Simulation summary

## MgRh6P4 [P-6m2, hexagonal]
r2SCAN results
shear modulus μ: 57.8 GPa
Young modulus: 160 GPa

## LiLa4CoO8 [Cmmm]
r2SCAN+U results
volume per atom: 13 Å^3/atom

## YScH2Br4 [Pm, monoclinic]
HSE06 results
calculated energy band gap: 3.8 eV

## Zn7Mn2O9 [P31m, trigonal]
r2SCAN+U results
crystallographic density Dx: 5.42 g/cm3
energy relative to the most stable decomposition products: 16 meV/atom

## RbCr4O8 [I4/m]
r2SCAN+U results
largest site-resolved magnetic moment: 2.01 μB
magnetisation μ0M: 0.73 T
unsigned degree of spin polarisation at EF: 100 %
energy gain of the FM state over the most stable alternative spin configuration: 14 meV per magnetic atom

## KFe(CN)3 [R-3m, rhombohedral]
r2SCAN results
magnetic moment: 0.0 μ_B/atom

## La3SbSe3 [P222_1, orthorhombic]
HSEsol results
volume per atom: 27 Å^3/atom

## ScZnAl [Cmcm]
r2SCAN results
E_form: -0.5 eV atom⁻¹

## LiLaP2Se6 [R3, rhombohedral]
r2SCAN+D4 results
crystallographic density Dx: 4.28 g/cm3
energy relative to the most stable decomposition products: -1 meV/atom

## Cr3F7 [P2_1/m, monoclinic]
r2SCAN+U results
largest site-resolved magnetic moment: 2.92 μB
magnetisation μ0M: 0.00 T
energy gain of the FM state over the most stable alternative spin configuration: -61 meV per magnetic atom

## LiNH2 [Fddd, orthorhombic]
HSE06 results
magnetic moment: 0.0 μ_B/atom

## Mn2CrVO8 [Immm, orthorhombic]
r2SCAN+U results
volume per atom: 10 Å^3/atom

## Cs2TaVBr6 [P-3m1, trigonal]
r2SCAN+U results
largest site-resolved magnetic moment: 2.45 μB
magnetisation μ0M: 0.00 T

## CsTiI3 [P6_3/mmc, hexagonal]
r2SCAN results
E_form: -1.3 eV atom⁻¹

## Rb2LiNiF6 [I4/mmm, tetragonal]
HSE06 results
calculated energy band gap: 3.0 eV

## Sr2Ca5Ir3N8 [P4mm, tetragonal]
r2SCAN results
volume per atom: 17 Å^3/atom